Simulation summary

Task: estimate the DFT-r2SCAN result for rhombohedral Rb2U3PuO12 (R-3m).
Answer: cell volume per atom 19.7 Å³/atom

Task: estimate the r2SCAN+rVV10 result for rhombohedral Na2TlInI6 (R3).
Answer: cell volume per atom 39.0 Å³/atom

Task: estimate the r2SCAN+rVV10 result for orthorhombic Cs2VTe3 (Cmcm).
Answer: cell volume per atom 40.7 Å³/atom

Task: estimate the DFT-r2SCAN result for hexagonal CaCuAg (P-6m2).
Answer: cell volume per atom 21.4 Å³/atom

Q: What does DFT-r2SCAN give for BaNiZn2Ga (P4/mmm)?
A: The cell volume per atom is 20.9 Å³/atom.

Q: What does r2SCAN+U give for monoclinic BaYCoMnO5 (Cm)?
A: The cell volume per atom is 12.8 Å³/atom.

Task: estimate the DFT-r2SCAN result for RbIrS2 (R3m).
Answer: cell volume per atom 21.2 Å³/atom

Q: What does DFT-r2SCAN give for ScMn3Pt4 (Pmma)?
A: The cell volume per atom is 15.5 Å³/atom.

Task: estimate the DFT-r2SCAN result for monoclinic CsSrVO4 (P21/m).
Answer: cell volume per atom 20.0 Å³/atom

Task: estimate the DFT-r2SCAN result for cubic Y12Rh6In (Im-3).
Answer: cell volume per atom 25.5 Å³/atom

Task: estimate the r2SCAN+rVV10 result for monoclinic TlAgHfSe2S (P21/m).
Answer: cell volume per atom 24.0 Å³/atom

Task: estimate the DFT-r2SCAN result for orthorhombic HfIr3Zn2 (Cmmm).
Answer: cell volume per atom 14.8 Å³/atom

Task: estimate the r2SCAN+rVV10 result for Cs3Cd2PuBr9 (P-3m1).
Answer: cell volume per atom 35.9 Å³/atom

Task: estimate the DFT-r2SCAN result for orthorhombic SrAuCd (Pnma).
Answer: cell volume per atom 26.1 Å³/atom

Q: What does DFT-r2SCAN give for orthorhombic Ta3Mo (Cmmm)?
A: The cell volume per atom is 17.4 Å³/atom.

Task: estimate the r2SCAN+rVV10 result for triclinic C18H26N4NiO4 (P-1).
Answer: cell volume per atom 8.7 Å³/atom